amorphous Ga-Zn mixed oxide with a molar Ga-to-Zn ratio of 2:1, Ga atom (with a share of the trapped electrons; neighbours O at 1.86, 1.99 and 2.04 Å; nearest metal Zn at 2.56 Å; 3.43 Å from the defect) at interstitial H (charge -1; as a hydroxyl; nearest metals Ga at 2.4 Å, Ga at 2.4 Å, Ga at 2.7 Å, Zn at 2.8 Å and Ga at 3.1 Å) by HSE06 on r²SCAN geometries (remark: such values missed their lab check; a learned potential made the glass; metals trap two of the electrons; includes a lasting rearrangement of the glass) => C_Q(⁷¹Ga) -32.3 MHz, asymmetry parameter η of the electric field gradient tensor 0.56
the aqueous reaction S(O)2(OH)(OOH) + Ge(OH)(GeH3)3 → H2SO4 + Ge(OH)(GeH3)2(OGeH3), undissociated molecules at 1 mol/L in pure water, no explicit solvent by ωB97M-V/SMD//B3LYP-D4 (remark: checked against only a few measurements) => reaction Gibbs energy ΔrG at 25 °C -386.1 kJ mol⁻¹, electronic reaction energy ΔE -389.5 kJ mol⁻¹